Calculated properties

Ti<sub>2</sub>AgAl<sub>3</sub> (C2/m), gold substitutional on silver (Au<sub>Ag</sub>), 1/6 substitution | HSE | density of states within about 0.4 eV of the Fermi energy 0.323 states/eV per atom
In<sub>5</sub>S<sub>7</sub> (C2/m), neutral sulfur-site vacancy (V<sub>S</sub>) (site 1 of 4), calculated in a cell of 36 atoms | HISS | density of states within about 0.4 eV of the Fermi energy 0.122 states/eV per atom
LaCoIr (Imma), platinum substitutional on cobalt (Pt<sub>Co</sub>), Pt doping level: 12.5% | optB88-vdW | density of states within about 0.4 eV of the Fermi energy 1.056 states/eV per atom
D022 NbPd<sub>3</sub> (I4/mmm), cadmium substitutional on niobium (Cd<sub>Nb</sub>), Cd doping level: 20% | HLE17 | density of states within about 0.4 eV of the Fermi energy 0.600 states/eV per atom
Y6AsSe5 (C2/m), neutral Se vacancy (site 2 of 3), 36-atom cell | HSE | density of states within about 0.4 eV of the Fermi energy 0.417 states/eV per atom
Ti<sub>3</sub>Cu<sub>2</sub>Al (P4/mmm) | GGA-PBEsol | density of states within about 0.4 eV of the Fermi energy 1.043 states/eV per atom
Ba2Mg4GaSn3 (C222) | GGA-PBEsol | density of states within about 0.4 eV of the Fermi energy 0.356 states/eV per atom
Hf2Zr4Pt3AuNi2Al6 (Cm) | DFT-LDA | density of states within about 0.4 eV of the Fermi energy 0.484 states/eV per atom
Fe<sub>5</sub>CoAl<sub>6</sub> (Cmmm) | MS-PBEl | density of states within about 0.4 eV of the Fermi energy 0.622 states/eV per atom | degree of spin polarisation around E<sub>F</sub> -15.90 % | maximum site-projected spin moment 1.175 Bohr magnetons
Pd<sub>3</sub>Si (I-4) | r²SCAN | density of states within about 0.4 eV of the Fermi energy 0.395 states/eV per atom
ordered TaW<sub>0.25</sub>Mo<sub>0.75</sub> (Pmmm), neutral molybdenum-site vacancy (V<sub>Mo</sub>) (site 1 of 2), calculated in a cell of 32 atoms | r²SCAN | density of states within about 0.4 eV of the Fermi energy 0.812 states/eV per atom
Sc2AsO (R-3m), Cl substituting for O, 25% Cl | AM05 | density of states within about 0.4 eV of the Fermi energy 0.384 states/eV per atom
ordered Ta<sub>0.5</sub>Nb<sub>0.5</sub>Mo<sub>2</sub>P<sub>3</sub> (P-6m2), neutral molybdenum on the tantalum site (Mo<sub>Ta</sub>), calculated in a cell of 48 atoms | SOGGA | density of states within about 0.4 eV of the Fermi energy 0.437 states/eV per atom
tetragonal SrCuO<sub>2</sub> | rVV10+U | density of states within about 0.4 eV of the Fermi energy 0.201 states/eV per atom
SrNi4SbAs2 (P4/mmm) | HSEsol | density of states within about 0.4 eV of the Fermi energy 0.526 states/eV per atom
Y<sub>3</sub>Ru<sub>2</sub>Al<sub>9</sub> (Immm), germanium substitutional on aluminum (Ge<sub>Al</sub>) (8-fold site), 1/18 substitution | HSE | density of states within about 0.4 eV of the Fermi energy 0.295 states/eV per atom
ordered Zr<sub>0.75</sub>Ti<sub>0.25</sub>Se<sub>0.25</sub>Te<sub>1.75</sub> (P3m1), neutral titanium on the tellurium site (Ti<sub>Te</sub>) (site 2 of 7), calculated in a cell of 36 atoms | rVV10 | density of states within about 0.4 eV of the Fermi energy 0.666 states/eV per atom
antiperovskite Sc<sub>3</sub>InN, zinc substitutional on indium (Zn<sub>In</sub>), 1/7 substitution | GGA-PBEsol | density of states within about 0.4 eV of the Fermi energy 0.433 states/eV per atom
ordered Mg<sub>0.5</sub>Zn<sub>0.5</sub>Ag (Fm-3m), lithium substitutional on magnesium (Li<sub>Mg</sub>), 1/8 substitution | PBEsol+SOC | density of states within about 0.4 eV of the Fermi energy 0.276 states/eV per atom
Pd<sub>4</sub>CuIn (C2/m), lithium substitutional on palladium (Li<sub>Pd</sub>) (next to 2 Cu, 3 In and 7 Pd), 1/24 substitution | HSE | density of states within about 0.4 eV of the Fermi energy 0.269 states/eV per atom
Ba<sub>2</sub>SrAg<sub>6</sub> (P-31m), neutral hydrogen in an interstitial position (H<sub>i</sub>), calculated in a cell of 27 atoms | r²SCAN | density of states within about 0.4 eV of the Fermi energy 0.367 states/eV per atom
fluorite-type PtSn2 (Fm-3m), V substituting for Sn, 1 in 16 | MS2 | density of states within about 0.4 eV of the Fermi energy 0.371 states/eV per atom | degree of spin polarisation around E<sub>F</sub> 11.50 % | net μ<sub>spin</sub> per cell 2.359 Bohr magnetons | maximum site-projected spin moment 2.157 Bohr magnetons
ZrNi<sub>2</sub>Si<sub>2</sub> (P4/nmm), tungsten substitutional on zirconium (W<sub>Zr</sub>), 1/8 substitution | mBEEF | density of states within about 0.4 eV of the Fermi energy 0.457 states/eV per atom
CaZr<sub>3</sub>N<sub>4</sub> (P6<sub>3</sub>/mmc), neutral zirconium-site vacancy (V<sub>Zr</sub>) (site 2 of 2), calculated in a cell of 48 atoms | r²SCAN+SOC | density of states within about 0.4 eV of the Fermi energy 0.205 states/eV per atom
SrAuSbSe<sub>3</sub> (P2<sub>1</sub>/m), sodium substitutional on strontium (Na<sub>Sr</sub>), 1/4 substitution | HSE | density of states within about 0.4 eV of the Fermi energy 0.096 states/eV per atom
MnB (I4<sub>1</sub>/amd), nickel substitutional on manganese (Ni<sub>Mn</sub>), 1/16 substitution | r²SCAN | density of states within about 0.4 eV of the Fermi energy 0.342 states/eV per atom | degree of spin polarisation around E<sub>F</sub> -9.87 % | net μ<sub>spin</sub> per cell 32.71 Bohr magnetons | maximum site-projected spin moment 2.387 Bohr magnetons
LaCo4Al (P-6m2) | r²SCAN | density of states within about 0.4 eV of the Fermi energy 0.901 states/eV per atom | degree of spin polarisation around E<sub>F</sub> -51.69 % | maximum site-projected spin moment 1.832 Bohr magnetons
Sb<sub>2</sub>AsS<sub>2</sub> (C2/m), iridium substitutional on antimony (Ir<sub>Sb</sub>) (5-fold site), 1/12 substitution | rVV10 (remark: doubtful: the average over energy may be far from the value at the Fermi level itself, and can even change the other way) | density of states within about 0.4 eV of the Fermi energy 0.095 states/eV per atom
RuRhPtAl<sub>3</sub> (Amm2), neutral rhodium on the platinum site (Rh<sub>Pt</sub>), calculated in a cell of 24 atoms | GGA-PBEsol | density of states within about 0.4 eV of the Fermi energy 0.213 states/eV per atom
Mn<sub>2</sub>Ni<sub>4</sub>Au<sub>2</sub>N (I4/mmm) | DFT-LDA (remark: not the ground state) | density of states within about 0.4 eV of the Fermi energy 0.759 states/eV per atom | degree of spin polarisation around E<sub>F</sub> -23.92 % | maximum site-projected spin moment 3.054 Bohr magnetons
Ca3Pd2As4 (C2/m), neutral Ca vacancy (site 1 of 2), 36-atom cell | r²SCAN+SOC (remark: doubtful) | density of states within about 0.4 eV of the Fermi energy 0.373 states/eV per atom
ordered Ba<sub>0.5</sub>Sr<sub>0.5</sub>Al<sub>2</sub> (F-43m), neutral barium-site vacancy (V<sub>Ba</sub>), calculated in a cell of 24 atoms | DFT-LDA | density of states within about 0.4 eV of the Fermi energy 0.554 states/eV per atom